Computed values

compound, space group, case, method, remark, result
wurtzite Al0.67Sc0.33N(0001) capacitor with short-circuited Al(001) electrodes, -, "8 cation layers thick, ordered alloy with minority cations in zigzag chains, fcc Al strained to match the film, abrupt interfaces, single domain", r2SCAN+rVV10, not checked against measurements; an electrode reconstructed, out-of-plane zero-field polarization of the structure in the film's middle (counted from the layered hexagonal structure) 109.7 μC/cm²; electric displacement field in the film's middle 111.6 μC/cm²; out-of-plane strain in the film's middle (relative to the bulk at the same in-plane lattice) 0.4 %
TaBr5* + Al* → TaBr4* + AlBr* on Al-terminated Al3Ta(110), -, -, optB88-vdW//rev-vdW-DF2, this method puts whole depositions too far uphill; the surface itself rearranges, reaction energy (each species adsorbed separately) -0.89 eV
atomic H coadsorbed with 5.9 preadsorbed I atoms per nm² on Ru(0001), -, 1.02 nm² surface supercell, r2SCAN+rVV10//rev-vdW-DF2, the same calculation in rev-vdW-DF2 missed its lab check on clean surfaces, formation energy (against H2(g)) -0.45 eV; change in adsorption energy from the clean surface (positive if weaker) 0.28 eV
amorphous InGaZnO4, -, nearest metal to an H on metal at an O vacancy holding one H (charge -1; with two electrons trapped on metals), r2SCAN ΔSCF, "not checked against measurements; a learned potential made the glass; without the cell's charged background, about 0.2 eV higher per unit of positive charge; some sites may ionize in a larger cell; some sites include a lasting rearrangement of the glass; most sites are probably less stable than at charge +1", "core-level Zn 2p binding-energy shift (relative to its element's mean in the defect-free film, mean over 15 sites where that is Zn) 0.14 eV; core-level Zn 2p binding-energy shift (relative to its element's mean in the defect-free film, lowest of 15 sites where that is Zn) -0.12 eV; core-level Zn 2p binding-energy shift (relative to its element's mean in the defect-free film, highest of 15 sites where that is Zn) 0.53 eV; core-level Zn 2p binding-energy shift (relative to its element's mean in the defect-free film, mean over the 12 sites where it's bonded to 3 O and 1 H) 0.15 eV; core-level Zn 2p binding-energy shift (relative to its element's mean in the defect-free film, mean over the 3 sites where it's bonded to 4 O and 1 H) 0.09 eV"
hydrogen-terminated silicon (100)-(2×1) with one hydrogen atom at each end of every dimer, -, "band of the rock of CH2 bonded to C and N (mixed with the rock of CH3 bonded to C; 3 modes per cell) at the reacting site after the step Si-H* + Hf(NEtMe)4 → Si-Hf(NEtMe)3* + HNEtMe, 1.2 nm² supercell", r2SCAN+rVV10, "not checked against measurements; this method's intensities are noisy on Si and Ge, and weak ones by twofold or more; the product may have lower forms", "infrared intensity (per cell, field normal to the surface) 0.5 km/mol"
"Mo(110)-(2×1)-O (θ = 1/2, 3-fold hollow sites)", -, "C atom (in C2H8NSi; bonded to 3 H and N; one of 2 alike) of reacted SiH3(NMe2) (split into C2H8NSi (on Mo and O) and H (on Mo)), adsorbed at a surface density of 0.89 × 10¹⁴ per cm²", RPBE ΔSCF on r2SCAN+rVV10 geometries, "its lab check passed, but had no case like this; other products may be lower", "core-level C 1s binding energy (from the Fermi level, calibrated to one measured line) 285.80 eV"
monoclinic zirconium(IV) oxide, P21/c, "Ta_i center, under the most favourable growth conditions for the dopant, Δμ_Ta = 0 eV relative to the elemental phase", r2SCAN with HSE06 band edges, a lower state may be missing; an unsure finite-size correction; not checked against measurements, formation energy with Fermi level at valence band top (charge +5) -11.49 eV; formation energy with Fermi level at valence band top (charge +4) -9.22 eV; formation energy with Fermi level in mid gap 1.19 eV
T-phase (P42/nmc) HfO2 (110) film with 6 layers of metal ions and vacuum on both sides, -, "(a, b, c) = (3.6, 3.6, 5.2) Å for indexing, 2:1 F-for-O exchange on both faces, 2 O replaced per face per 26 Å² cell", r2SCAN+rVV10, not checked against measurements; it may have no barrier to the lower form; only metastable, surface stress along the cell's 5.04 Å edge (positive if tensile) 0.59 N/m; surface stress perpendicular to the cell's 5.04 Å edge (positive if tensile) -1.50 N/m; magnitude of the shear surface stress along the cell's 5.04 Å edge 0.01 N/m
S_Se in free-standing monolayer GaSe, -, -, HSE06 hybrid DFT, "such sites, shapes and spins missed their lab check", "net spin moment (charge +1) 1 μB; distance from the S atom to its nearest neighbour, Ga (charge +1) 2.34 Å; Bader charge of the S atom (charge +1) -0.91 e; net spin moment (charge 0) 0.0 μB; distance from the S atom to its nearest neighbour, Ga (charge 0) 2.35 Å; Bader charge of the S atom (charge 0) -0.93 e"
bare monoclinic WO3(001), -, "ordered monolayer of the sulfonic acid C12H26O3S (R-SO3H → RSO3* + H*, R = dodecyl, H* on a surface anion), 3.69 molecules per nm², 2 per cell", optB88-vdW on rev-vdW-DF2 geometries, "not checked against measurements; protons moved, so the layer isn't quite the equation's product", "reaction energy per molecule (from the uncoated surface and the gas, negative if favourable) -2.79 eV"
the gas-phase oxidative addition RhCp(CO) + SiH2Cl2 → Rh(SiH2Cl)CpCl(CO), -, -, ωB97X-D3(BJ), -, Hirshfeld charge on the Rh in the first reactant 0.22 e; Si-Cl distance (reacting bond in the second reactant) 2.04 Å; Si-Cl Mayer bond order (reacting bond in the second reactant) 1.18; Hirshfeld charge on the Si in the second reactant 0.35 e
OH-terminated α-cristobalite SiO2(101) with 4.9 single Si-OH groups per nm², -, "gain peak (mostly the umbrella of CH3 bonded to C) in the infrared difference spectrum (after less before, reacting groups only, field normal to the surface, 20 cm-1 line width) of the step O-H* + Hf(MeCp)2Me(OMe) → O-Hf(MeCp)2(OMe)* + CH4, 1.6 nm² supercell", r2SCAN+rVV10, not checked against measurements; the product may have lower forms, "infrared intensity gained (per cell, as that of one line of the same height) 1.9 km/mol"
fluorine ad-atom on a single freestanding sheet of 2H-phase WS2, -, -, rev-vdW-DF2, not checked against measurements, binding energy of the free neutral atom to the sheet (positive if bound) 1.67 eV
wurtzite GaN alloyed with Sc at 8.33% of the cation sites, -, "stress-free, single Ga44Sc4N48 special quasirandom structure, collective polarization reversal through the hexagonal-BN-like intermediate", r2SCAN meta-GGA, not checked against measurements, "switching barrier 418.1 meV per formula unit; energy of the reversed state relative to the start, with the dopants left in place 0.0 meV per formula unit"
W(110) (clean surface), -, "surface W atom (bonded to 10 W, and to Si of the adsorbate; level with the adsorbate-free surface's top heavy atom) beside the adsorbed product of the step SiMe3(NMe2) → SiMe3* + NMe2*, adsorbed at a surface density of 0.88 × 10¹⁴ per cm²", RPBE ΔSCF on r2SCAN+rVV10 geometries, "its lab check passed, but had no case like this; the product may have lower forms", "core-level W 4f7/2 binding energy (from the Fermi level, calibrated to one measured line) 31.04 eV; core-level W 4f7/2 binding-energy shift (relative to the substrate's own line) -0.35 eV"
reaction 2 RuCp2(g) + 6 SiH3Cl(g) → Ru2Si3(s) + 3 SiCl2(g) + 10 C2H2(g) + 9 H2(g), -, -, optB88-vdW//rev-vdW-DF2, "this method missed its lab check, putting depositions too far uphill", electronic reaction energy 21.19 eV; reaction free energy with each gas at 1 bar (200 °C) 9.91 eV; reaction free energy with each gas at 1 bar (300 °C) 7.83 eV; reaction free energy with each gas at 1 bar (400 °C) 5.72 eV
bare Cu(111) slab, -, "tricarbonyl(2,3-dimethylbutadiene)ruthenium adsorbed on a full inhibitor layer of aniline (bound by aniline → C6H6N* + ½ H2; 5.4 per nm²), less one molecule per cell,, 1.48 nm² surface unit cell", transition-state theory on optB88-vdW//r2SCAN+rVV10, not checked against measurements; with estimated vibrations, log10 of the rate constant of molecular desorption in s⁻¹ (150 °C) 11.8
CO2 adsorbed on amorphous Al2O3 with 7.2 F per nm², -, "coverage 0.90 per nm², intact", ωB97M-V//r2SCAN+rVV10, "not checked against measurements; one small patch, and a learned potential made the glass; the surface is metastable, as it has a lower form", adsorption energy (negative if bound) -0.58 eV
the gas-phase reaction Zn(C2H5)(dmap) → Zn(dmap) + C2H5, -, dmap: 1-dimethylamino-2-propoxide, r2SCAN+rVV10//PBE0-D3(BJ), not checked against measurements, reaction enthalpy at 298 K 264.0 kJ/mol
"H-precovered Si0.25Ge0.75(001)-(2×1), reaction site excepted", -, "reaction Ge2H6(g) → GeH3* + GeH3* (dissociative adsorption) at the two atoms of one dimer (bare Si and bare Si), surface cell area 2.51 nm²", HSE06-D3(BJ)//r2SCAN+rVV10, not checked against measurements; one random arrangement of the alloy, "adsorption energy before reaction (negative if bound) -0.72 eV; reaction energy (from the separated reactants to the product, at the best site found) -2.83 eV"
WCl2(a) → WCl(a) + Cl(a) on the Si-terminated (112) face of the tetragonal polymorph of WSi2, -, -, harmonic transition-state theory on r2SCAN+rVV10//rev-vdW-DF2, the same calculation in rev-vdW-DF2 missed its lab check on barriers, "log10 of the forward rate constant in s⁻¹ (200 °C) 12.2; log10 of the forward rate constant in s⁻¹ (300 °C) 12.3; log10 of the forward rate constant in s⁻¹ (400 °C) 12.3; log10 of the backward rate constant in s⁻¹ (300 °C, per site at unit coverages) 8.5"
gas-phase reaction SnH3(NMe2) → SnH2(NMe2) + H, -, -, ωB97M(2)//PBE0-D3(BJ), -, bond dissociation enthalpy at 298 K 299.8 kJ/mol
gas-phase ion-pair formation e⁻ + BH(NMe2)2 → B(NMe2)2⁺ + H⁻ + e⁻, -, -, PBE0-D3(BJ)//ωB97X-D3(BJ), not checked against measurements, thermochemical threshold energy at 0 K 8.74 eV
added La atom in a-Si:H (H content 10 at.%), -, "net charge +1, mean of per-cell minimum-energy sites", r2SCAN meta-GGA, this method missed its lab check; a learned potential made the glass, distance from La to its nearest atom 2.74 Å
near-interface Ge DB (three Ge back bonds) with extra Cl in HfO2/Ge(001), -, "interface 2 (lower Ge(001) face in contact with HfO2), 0.6 Å into the Ge", HISS, "one site in one model; the site was built around H, so may be tight; a lower structure may be missing; the passivant also bonds to other atoms; includes a wider rearrangement of the stack; not checked against measurements", "passivation reaction energy (negative if exothermic) exchanging atoms with Cl2 molecules (Fermi level at mid-gap of Ge) -2.26 eV; passivation reaction energy (negative if exothermic) from HCl, releasing 1/2 H2 (Fermi level at mid-gap of Ge) -1.24 eV"
ferroelectric lithium metatantalate, -, Mo_Li center, r2SCAN with HSE06 band edges, less sure for a partly filled d or f shell; an unsure finite-size correction; the host's gap is unsure, transition level above valence band (+5/+4) 2.53 eV; transition level below conduction band (+5/+4) 2.91 eV; transition level above valence band (+4/+3) 2.80 eV; transition level below conduction band (+4/+3) 2.63 eV
amorphous oxide with a metal composition of In:Ga:Zn = 10:1:1, -, "In atom (bonded to 5 O; 3.63 Å from the defect) at an O vacancy holding one H (charge +1; as H on metal; the missing O was bonded to 3 In; nearest metals In at 2.1 Å, In at 2.2 Å, In at 2.3 Å, In at 3.5 Å and In at 3.8 Å)", HSE06 on r2SCAN geometries, "such values missed their lab check, which had only other elements; a learned potential made the glass", quadrupole coupling C_Q of ¹¹⁵In -153 MHz
"surface reaction OSiO_ads → SiO_ads + O_ads on CoAl(110), Al/Co termination", -, -, r2SCAN+rVV10//rev-vdW-DF2, not checked against measurements; the slab's lower magnetic state isn't used, reaction energy (each species adsorbed separately) 0.01 eV
F on O's site in amorphous Ga2O3, -, "at an O site originally bonded to Ga at 1.86 Å, Ga at 1.86 Å, Ga at 1.89 Å, Fermi level at the conduction band minimum, against ½F2 and ½O2", HISS, a learned potential made the glass; not checked against measurements; one site in one model; may include the glass's own relaxation, formation energy (charge +1) 1.25 eV; formation energy (charge -1) 0.48 eV
gaseous SF2Cl, -, name: chlorodifluorosulfur, ωB97M-V//ωB97X-D3(BJ), not checked against measurements, vertical ionization energy 10.26 eV; vertical electron affinity 2.33 eV; anion vertical detachment energy 4.08 eV
aluminium nitride (AlN), -, "Ta_Al center, lowest-energy structure taken separately for each charge", r2SCAN meta-GGA, not checked against measurements, transition level above valence band (+1/0) 3.49 eV; pressure coefficient of the transition level's height above the valence band (+1/0) 4 meV/GPa; pressure coefficient of the transition level's depth below the conduction band (+1/0) 38 meV/GPa